First-principles data

Task: estimate the r²SCAN result for BaLiTeF (P4/nmm) (-2.4% biaxial strain in the (110) plane, other dimensions held).
Answer: theoretical electronic band gap 3.1 eV

Task: estimate the BLYP result for Si2GeO6 (C222, orthorhombic) ((001) in-plane biaxial strain of +1.6%).
Answer: theoretical electronic band gap 4.6 eV

Task: estimate the r²SCAN result for W2MoCrN4 (P-3m1) (+0.75% uniaxial strain along [11-20]) (remark: doubtful).
Answer: theoretical electronic band gap 0.0 eV

Q: What does WC give for Ni3Cu3Sn2 (Pm, monoclinic)?
A: The theoretical electronic band gap is 0.0 eV.